formula & space group & functional & remark & result \\
\hline
Sr₂ZnSi (strontium zinc silicide) & Amm2 & DFT (r2SCAN) & the magnetic order is undecided & site magnetic moment (max.) 0.04 Bohr magnetons; saturation magnetization 0.02 T; magnitude of the spin polarisation of the Fermi-level density of states 24 % \\
Sc₂Te (scandium telluride) & P4/nmm & DFT (r2SCAN) & the magnetic order is undecided & site magnetic moment (max.) 0.47 Bohr magnetons; saturation magnetization 0.00 T; magnitude of the spin polarisation of the Fermi-level density of states 0.00 %; FM stabilisation energy against the most favourable competing order -3.6 meV per magnetic atom \\
intermetallic Fe₅Pd₇ & P4/mmm & DFT (r2SCAN) & - & site magnetic moment (max.) 3.53 Bohr magnetons; saturation magnetization 1.28 T; magnitude of the spin polarisation of the Fermi-level density of states 56 %; FM stabilisation energy against the most favourable competing order 34 meV per magnetic atom \\
ScZrFe4 & F-43m & DFT (r2SCAN) & - & site magnetic moment (max.) 2.51 Bohr magnetons; saturation magnetization 0.92 T; magnitude of the spin polarisation of the Fermi-level density of states 19 %; FM stabilisation energy against the most favourable competing order 177 meV per magnetic atom \\
NiGaCrO4 & P4122 & DFT (r2SCAN) & - & site magnetic moment (max.) 2.40 Bohr magnetons; saturation magnetization 0.00 T; FM stabilisation energy against the most favourable competing order -12 meV per magnetic atom \\
Rb₂MnV₂O₇ (rubidium manganese vanadium oxide) & P4₂/mnm & r²SCAN+U & - & site magnetic moment (max.) 4.03 Bohr magnetons; saturation magnetization 0.00 T; FM stabilisation energy against the most favourable competing order -1 meV per magnetic atom \\
Fe7Tc(AsO4)8 & Pm & r²SCAN+U & the magnetic order is undecided & site magnetic moment (max.) 3.97 Bohr magnetons; saturation magnetization 0.02 T; FM stabilisation energy against the most favourable competing order -48 meV per magnetic atom \\
Rb3PbF6 & P21/c & DFT (r2SCAN) & the magnetic order is undecided & site magnetic moment (max.) 0.17 Bohr magnetons; saturation magnetization 0.00 T; FM stabilisation energy against the most favourable competing order 0.0 meV per magnetic atom \\